Calculated properties

Crystal; Space group; System; Theory; Formation energy [eV]
Ge1 Pt4 Si3 Ti4; I-42m, tetragonal; neutral titanium-on-platinum antisite defect (Ti_Pt), 24-atom host supercell, chemical potentials taken from the elemental phases; MACE-MPA-0 (machine-learned potential); 3.7